Simulation summary

HSE06 hybrid DFT run on hexagonal Ru5Ni (#187), +1.2% uniaxial strain along [1-100] finished: N(E) within ~0.2 eV of EF = 0.675 states/eV per atom, total energy per atom referenced to zero strain = 2.681 meV/atom, uniaxial stress (+ tensile, − compressive) = 5.640 GPa
GGA-PBEsol run on orthorhombic Ca2Pd4SiGeAs2 (#38) finished: N(E) within ~0.2 eV of EF = 0.442 states/eV per atom
r2SCAN meta-GGA run on monoclinic Ga5N2AsSb2 (#8) finished: N(E) within ~0.2 eV of EF = 0.080 states/eV per atom
rev-vdW-DF2 run on tetragonal Mo2IrSi3 (#123) finished: N(E) within ~0.2 eV of EF = 0.630 states/eV per atom